Calculations on a (11-20)-oriented surface of STi (space group No. 187) (9.6 Å film) with PBE yield a DOS near EF (about ±0.2 eV) of 0.879 states/eV per atom.

Calculations on a (100)-oriented surface of Co2NiSi6 (space group No. 71) (5.7 Å film) with vdW-DF-cx yield a DOS near EF (about ±0.2 eV) of 0.489 states/eV per atom.

With r2SCAN, we obtain for a sheet of VS2 (space group P-3m1) (1 layer) a DOS near EF (about ±0.2 eV) of 0.745 states/eV per atom.

Calculations on a (010)-oriented surface of Ta2W (space group No. 69) (9.2 Å film) with PBEsol yield a DOS near EF (about ±0.2 eV) of 0.980 states/eV per atom.

With rev-vdW-DF2, we obtain for a (010)-oriented surface of PdPtSi2 (space group No. 26) (6.1 Å film) a DOS near EF (about ±0.2 eV) of 0.490 states/eV per atom.

With r2SCAN, we obtain for a (111)-oriented surface of L12 Co3Ti (6.1 Å film) (remark: doubtful) a DOS near EF (about ±0.2 eV) of 0.694 states/eV per atom, a near-EF spin polarization of -63.67 % and a highest spin moment of any atom of 1.588 μB.

With LDA, we obtain for AlCo2Cu2 (space group No. 44) a DOS near EF (about ±0.2 eV) of 0.690 states/eV per atom, a near-EF spin polarization of -37.41 % and a highest spin moment of any atom of 1.420 μB.

With PBE, we obtain for a (0001) surface slab of CrSn2 (about 7 Å thick, with Mo for the outermost Cr) a DOS near EF (about ±0.2 eV) of 0.817 states/eV per atom and a highest spin moment of any atom of 3.383 μB.

With WC, we obtain for a (100)-oriented surface of LaScSi (space group No. 139) (6.5 Å film) a DOS near EF (about ±0.2 eV) of 1.489 states/eV per atom.

With LDA, we obtain for a (100) surface slab of As2Fe (about 10 Å thick, with P for the outermost As) a DOS near EF (about ±0.2 eV) of 0.514 states/eV per atom.

Calculations on a (100)-oriented surface of GeSi3TiZr (space group No. 5) (4.3 Å film) with PBE yield a DOS near EF (about ±0.2 eV) of 0.488 states/eV per atom.

With PBEsol, we obtain for TiMoN2 (space group P-3m1) (remark: doubtful) a DOS near EF (about ±0.2 eV) of 0.290 states/eV per atom.